Simulation summary

orthorhombic NiPd4 [No. 71] | PBEsol+SOC | magnetization M 0.4 Bohr magnetons per atom
tetragonal FeMnZn4 [No. 123] | r²SCAN | magnetization M 1.1 Bohr magnetons per atom
hexagonal MnPd5 [No. 189], strained +4.5% in shear between [1-100] and [11-20] | PBEsol (remark: not the ground state) | magnetization M 0.8 Bohr magnetons per atom
tetragonal AgCo2Ni3 [No. 123], +0.75% (001) biaxial strain | rVV10 | magnetization M 0.9 Bohr magnetons per atom
tetragonal Co4NiSc5 [No. 123] | r²SCAN | magnetization M 0.1 Bohr magnetons per atom
tetragonal MnO6SnSr2 [No. 87], +2.4% (001) biaxial strain | LDA+U | magnetization M 0.3 Bohr magnetons per atom
RbVCl3 [P63/mmc], on the lattice of CsVCl3 | HSE06 | magnetization M 0.6 Bohr magnetons per atom
L12 Ni3Pt, +2% equibiaxial strain in (110), other strain components zero | MGGAC | magnetization M 0.7 Bohr magnetons per atom [experimental value: unstrained Ni3Pt (Cu3Au type (L1_2), ordered, Pm-3m): saturation moment per atom 0.38 μB (annealed, ordered; extrapolated to 0 K)]
Na2Rh [Fm-3m], at 2 GPa | r²SCAN (remark: doubtful: the run may have ended in a false, metastable or unconverged electronic or spin state) | magnetization M 0.2 Bohr magnetons per atom
FeNi4 [Immm] | PBEsol | magnetization M 1.0 Bohr magnetons per atom [experimental value: FeNi4 (fcc, Fm-3m): saturation moment per atom 1 μB (0 K)]
MnRu2Al [R-3m] | rev-vdW-DF2 | magnetization M 0.0 Bohr magnetons per atom
tetragonal Ba2O6RuSr [No. 87], -1.5% (001) biaxial strain | vdW-DF2 (remark: not the ground state) | magnetization M 0.2 Bohr magnetons per atom